DFT results

We ran r²SCAN on the point defect Ti_Si in tetragonal ZrSiO4 (space group I41/amd) (remark: this charge state isn't settled) and found that its nearest-neighbour Ti–O distance, charge state +2 is 1.78 Å, its displacement of Ti from the lattice site in charge state +2 is 1.03 Å, its nearest-neighbour Ti–O distance, charge state +1 is 1.76 Å, its displacement of Ti from the lattice site in charge state +1 is 0.07 Å, its nearest-neighbour Ti–O distance, charge state 0 is 1.79 Å and its displacement of Ti from the lattice site in charge state 0 is 0.00 Å.